Computed values

Formula & Case & Method & N↑ − N↓ summed over all Hf atoms [electrons] & N↑ − N↓ summed over all La atoms [electrons] & N↑ − N↓ summed over all O atoms [electrons] \\
\hline
monoclinic HfO$_{2}$ & lanthanum–vacancy complex (La$_{\mathrm{Hf}}$–V$_{\mathrm{O}}$), charge 0, spin 1/2, on the O site with 3 Hf at a mean 2.08 Å, about C1 symmetry & PBEsol on HSE06 geometries & 0.49 & 0.20 & 0.32 \\